DFT results

Formula	Symmetry	System	Theory	Remark	Result
tetragonal KNaLiVTe$_{4}$	I-4	-	WC	-	harmonic average of the effective mass of holes over crystal directions 0.478 m_e
tetragonal CdZnSnSe$_{4}$	I-4	-	r2SCAN+D3(BJ)	-	harmonic average of the effective mass of holes over crystal directions 0.311 m_e
rhombohedral RbLaO$_{2}$	R-3m	-	optB88-vdW	doubtful	harmonic average of the effective mass of holes over crystal directions 1.305 m_e
tetragonal CsNaCdTe$_{2}$	I-4m2	-	r2SCAN+D3(BJ)	-	harmonic average of the effective mass of holes over crystal directions 0.487 m_e
cubic CsRbZnTe	F-43m	-	WC	-	harmonic average of the effective mass of holes over crystal directions 0.777 m_e; c$_{13}$ 19.44 GPa; c$_{33}$ 23.59 GPa
monoclinic K$_{2}$Li$_{2}$ZrSe$_{4}$	C2/m	-	r2SCAN	doubtful	harmonic average of the effective mass of holes over crystal directions 0.616 m_e
Mg2Zn3Se2Te3	R3m	-	r2SCAN+D4	-	harmonic average of the effective mass of holes over crystal directions 0.312 m_e
cubic Sc$_{4}$NiPt$_{3}$Sb$_{4}$	P-43m	-	LDA	-	harmonic average of the effective mass of holes over crystal directions 0.283 m_e
cubic LiZrPdIn	F-43m	-	mTASK	-	harmonic average of the effective mass of holes over crystal directions 0.542 m_e
tetragonal HfZr$_{2}$SiO$_{8}$	P-42m	-	HSE06	doubtful	harmonic average of the effective mass of holes over crystal directions 2.887 m_e
monoclinic Au$_{2}$GeO$_{3}$	Cc	-	PBEsol	doubtful	harmonic average of the effective mass of holes over crystal directions 1.498 m_e
tetragonal Al$_{5}$P$_{4}$As	I-4m2	-	WC	-	harmonic average of the effective mass of holes over crystal directions 0.339 m_e
rhombohedral InGa$_{4}$AsP$_{4}$	R3m	-	OFR2	-	harmonic average of the effective mass of holes over crystal directions 0.216 m_e
KSbTe2	R-3m	-	r2SCAN	doubtful	harmonic average of the effective mass of holes over crystal directions 1.005 m_e
Ca2Cd2AsS2Cl	Imm2	-	r2SCAN	doubtful	harmonic average of the effective mass of holes over crystal directions 1.089 m_e
tetragonal K$_{2}$AuH$_{5}$	I4mm	-	r2SCAN	doubtful	harmonic average of the effective mass of holes over crystal directions 1.749 m_e
tetragonal Mg$_{2}$LiGaS$_{4}$	I-42m	-	r2SCAN	-	harmonic average of the effective mass of holes over crystal directions 0.754 m_e
tetragonal MgHg$_{2}$ZnTe$_{4}$	I-42m	-	PBEsol	-	harmonic average of the effective mass of holes over crystal directions 0.089 m_e
rhombohedral Pb$_{5}$STe$_{4}$	R-3m	-	PBEsol	-	harmonic average of the effective mass of holes over crystal directions 0.109 m_e; G$_{VRH}$ 27.60 GPa; Hill-averaged Young's modulus 69.32 GPa; c$_{11}$ 82.75 GPa; c$_{12}$ 23.24 GPa
orthorhombic CaAl$_{2}$S$_{4}$	Cccm	-	TPSS	doubtful	harmonic average of the effective mass of holes over crystal directions 0.795 m_e
tetragonal CsLiCdS$_{2}$	I-4m2	-	LAK	-	harmonic average of the effective mass of holes over crystal directions 0.987 m_e
trigonal Cd$_{2}$SnS$_{3}$	P-3m1	same cell size and shape as Pb$_{2}$SnS$_{3}$	mBJ	-	harmonic average of the effective mass of holes over crystal directions 0.757 m_e
orthorhombic LaLu$_{3}$Se$_{4}$F$_{4}$	Imm2	-	r2SCAN	-	harmonic average of the effective mass of holes over crystal directions 0.570 m_e
Cu2Ga2Se3S	C2	-	MS-B86bl	-	harmonic average of the effective mass of holes over crystal directions 0.204 m_e; alloy formation enthalpy from the I-42d parent compounds CuGaSe$_{2}$ and CuGaS$_{2}$ 4.476 meV atom⁻¹
orthorhombic Ca$_{4}$NPTe	Cmcm	-	r2SCAN+rVV10	-	harmonic average of the effective mass of holes over crystal directions 0.356 m_e
MgAgInTe3	Cm	-	SCAN	doubtful	harmonic average of the effective mass of holes over crystal directions 0.616 m_e
orthorhombic K$_{2}$NaI$_{2}$Br	Immm	-	vdW-DF	doubtful	harmonic average of the effective mass of holes over crystal directions 1.250 m_e
trigonal Cd$_{5}$HgS$_{5}$Se	P3m1	-	PBEsol	doubtful: the gap is so narrow that the bands may be inverted	harmonic average of the effective mass of holes over crystal directions 0.164 m_e
hexagonal Sr$_{2}$CaI$_{6}$	P-62m	-	PBEsol	doubtful	harmonic average of the effective mass of holes over crystal directions 0.780 m_e
Ca3SeTe2	Immm	-	LDA	-	harmonic average of the effective mass of holes over crystal directions 0.309 m_e
trigonal B$_{4}$P$_{2}$AsSb	P3m1	-	r2SCAN	doubtful: the gap is so narrow that the bands may be inverted	harmonic average of the effective mass of holes over crystal directions 0.305 m_e
tetragonal BaPbMo$_{2}$O$_{8}$	I-4	-	vdW-DF-C09	-	harmonic average of the effective mass of holes over crystal directions 2.815 m_e; alloy formation enthalpy from the I41/a parent compounds PbMoO$_{4}$ and BaMoO$_{4}$ 5.399 meV atom⁻¹